Compound	Space group	Case	Method	Remark	Surface energy per unit area [J m⁻²]	observed
MnFe4Ni5	P4/m	(110) surface, 15.6 Å film	PBEsol	-	2.93	-
Mg2RhSi	P63/mmc	(10-10) surface, 3.6 Å film	HISS	doubtful: it includes the strain energy of another functional's geometry	1.45	-
hexagonal Ca$_{3}$RhIn$_{3}$Ge$_{2}$	P-62m	(10-10)-oriented surface, 12.7 Å film	r2SCAN	-	0.94	-
SrSc4Zn5	P4/mmm	(110) surface, 9.6 Å film	vdW-DF3-opt1	doubtful: it includes the strain energy of another functional's geometry	1.20	-
monoclinic calcium dioxide (CaO$_{2}$)	C2/c	(010)-oriented surface, 5.3 Å film	TM	doubtful: it includes the strain energy of another functional's geometry	1.54	-
trigonal SrLaZn$_{2}$Si$_{2}$	P-3m1	(11-20)-oriented surface, 10.5 Å film	r²SCAN+D4	-	1.34	-
tetragonal NbW$_{8}$	I4/mmm	(100)-oriented surface, 9.5 Å film	HSE06	doubtful: it includes the strain energy of another functional's geometry	4.52	-
tetragonal HfTi$_{2}$Ge$_{2}$	P4/mbm	(101)-oriented surface, 12.2 Å film	PET-OMAD-S (machine-learned potential)	-	2.19	-
rhombohedral niobium sesquioxide (Nb$_{2}$O$_{3}$)	R-3	(10-11)-oriented surface, 12.5 Å film	PBEsol	-	0.86	-
tetragonal CaPt$_{3}$P	I4mm	(100)-oriented surface, 6.0 Å film	HSEsol+SOC	doubtful: it includes the strain energy of another functional's geometry	1.40	-
zinc blende indium(III) phosphide	-	(110)-oriented surface, 6.2 Å film	Vashishta (force field)	-	0.60	surface energy = 0.86 J/m² (single crystal, (110) face, indentation bend fracture)
LiScF4	I41/a	(001) surface, 7.5 Å film	LDA	doubtful: it includes the strain energy of another functional's geometry	0.79	-
tetragonal MgTiCuIn	P4mm	(110)-oriented surface, 8.5 Å film	HSE06	doubtful: it includes the strain energy of another functional's geometry	1.18	-
wurtzite CdO	P63mc	(11-20) surface, 14.5 Å film	SevenNet-l3i5 (machine-learned potential)	-	0.72	CdO (Fm-3m): mean surface energy = 0.5 J/m² (rough surface enthalpy from heat of dissolution of powder, heat of solution calorimetry)
trigonal SrAg$_{2}$S$_{2}$	P-3m1	(0001)-oriented surface, 20.7 Å film	PET-MAD-S 1.6 (machine-learned potential)	-	0.38	-
tetragonal SrScHfPt$_{2}$	I-4m2	(100)-oriented surface, 4.5 Å film	PBEsol	-	1.28	-
tetragonal TiNb$_{2}$	I4/mmm	(110)-oriented surface, 11.5 Å film	optB88-vdW	doubtful: it includes the strain energy of another functional's geometry	2.14	-
tetragonal ScTiTaO$_{6}$	P4$_{2}$nm	(100)-oriented surface, 7.1 Å film	PBEsol	-	1.06	-
tetragonal Ba$_{4}$Mg$_{5}$Y	P4/mmm	(110)-oriented surface, 11.6 Å film	PBEsol	-	0.53	-
monoclinic Mg$_{2}$HfO$_{4}$	C2/m	(100)-oriented surface, 15.8 Å film	r²SCAN+rVV10	doubtful: it includes the strain energy of another functional's geometry	0.95	-
tetragonal SrCa$_{2}$Al	P4/mmm	(110)-oriented surface, 8.0 Å film	PBEsol	-	0.54	-
VCr2Mn	F-43m	(110) surface, 8.0 Å film	PBEsol	doubtful	3.45	-
monoclinic Rh$_{5}$Cu	C2/m	(010)-oriented surface, 5.6 Å film	r2SCAN	-	2.45	-
In2Ga3AsSb4	R3m	(11-20) surface, 6.6 Å film	r2SCAN	-	0.53	-